Calculated properties

1. La2Pd4P3 [I-4m2], (100) surface, 4.2 Å film: r²SCAN+SOC electronic DOS in a window of about ±0.2 eV centered on the Fermi energy 0.628 states/eV per atom
2. intermetallic RhCo(101) surface [I4<sub>1</sub>/amd], slab thickness = 13.0 Å: GGA-PBEsol electronic DOS in a window of about ±0.2 eV centered on the Fermi energy 1.640 states/eV per atom, spin polarization near E<sub>F</sub> -17.24 %, maximum local spin moment 1.941 μ_B
3. Ag6InAl [R-3], (11-20) surface, 3.8 Å film: r²SCAN electronic DOS in a window of about ±0.2 eV centered on the Fermi energy 0.405 states/eV per atom
4. intermetallic Ta<sub>4</sub>Nb<sub>3</sub> [R-3m]: v2-sregTM electronic DOS in a window of about ±0.2 eV centered on the Fermi energy 1.373 states/eV per atom
5. intermetallic CoPt<sub>4</sub>, (10-11) slab, film thickness ~7 Å, {733}-oriented with respect to the parent cubic axes, Ir in place of the outermost Pt: r²SCAN electronic DOS in a window of about ±0.2 eV centered on the Fermi energy 1.125 states/eV per atom, spin polarization near E<sub>F</sub> -20.33 %, maximum local spin moment 2.165 μ_B
6. kotulskite (PdTe) [P63/mmc], (11-20) surface, 8.3 Å film: r²SCAN+rVV10 electronic DOS in a window of about ±0.2 eV centered on the Fermi energy 0.503 states/eV per atom
7. intermetallic RhAg<sub>3</sub>Zn<sub>4</sub>(110) surface [P4/mmm], slab thickness = 4.3 Å: HSE (remark: doubtful) electronic DOS in a window of about ±0.2 eV centered on the Fermi energy 0.230 states/eV per atom
8. magnesium lanthanum nickel silicide (MgLaNi<sub>2</sub>Si<sub>2</sub>) [P-3m1], (11-20) slab, slab thickness = 6.1 Å: GGA-PBEsol electronic DOS in a window of about ±0.2 eV centered on the Fermi energy 0.779 states/eV per atom
9. Y5Ag [P4/mmm], (110) surface, 7.5 Å film: GGA-PBEsol electronic DOS in a window of about ±0.2 eV centered on the Fermi energy 1.789 states/eV per atom
10. Fe3SnGe [R-3m], (10-11) surface, 8.5 Å film: r²SCAN electronic DOS in a window of about ±0.2 eV centered on the Fermi energy 0.522 states/eV per atom, spin polarization near E<sub>F</sub> -22.23 %, maximum local spin moment 2.962 μ_B
11. intermetallic MgY<sub>2</sub>(001) surface [Cmcm], slab thickness = 5.4 Å: HSE electronic DOS in a window of about ±0.2 eV centered on the Fermi energy 0.949 states/eV per atom
12. chromium rhodium carbide (Cr<sub>2</sub>Rh<sub>2</sub>C) [R-3m], (10-11) slab, slab thickness = 4.7 Å: GGA-PBEsol electronic DOS in a window of about ±0.2 eV centered on the Fermi energy 0.959 states/eV per atom, spin polarization near E<sub>F</sub> 19.43 %, maximum local spin moment 0.984 μ_B
13. La3RuSn [P21/m], (010) surface, 3.6 Å film: HSE electronic DOS in a window of about ±0.2 eV centered on the Fermi energy 1.043 states/eV per atom
14. Mg3PtAu2 [P4/mmm], (101) surface, 12.1 Å film: HSE (remark: doubtful) electronic DOS in a window of about ±0.2 eV centered on the Fermi energy 0.273 states/eV per atom
15. intermetallic LaNiCu<sub>2</sub>(001) surface [P-1], slab thickness = 12.0 Å: SG4 electronic DOS in a window of about ±0.2 eV centered on the Fermi energy 0.639 states/eV per atom
16. AlB<sub>2</sub> (aluminium diboride) [P6/mmm], (10-11) slab, slab thickness = 14.2 Å: optB88-vdW electronic DOS in a window of about ±0.2 eV centered on the Fermi energy 0.086 states/eV per atom